First-principles data

## rhombohedral Ag3Cu (space group R-3m, no. 166), (10-10) surface, d_slab = 8.1 Å
PBEsol results
remark: doubtful
work function: 4.48 eV

## La2PtPdP2 (space group P-6m2), As substituting for P (next to 3 Pd), 1 in 8
PBEsol results
energy of substitution: 0.28 eV

## triclinic ordered Mo0.5W0.5Rh2 (space group P-1, no. 2)
BEEF-vdW results
average DOS within approximately ±0.4 eV of the Fermi level: 0.776 states/eV per atom

## monoclinic RuPd3Si4 (space group Pm, no. 6)
PET-MAD-S 1.6 (machine-learned potential) results
Debye temperature (elastic): 419.6 K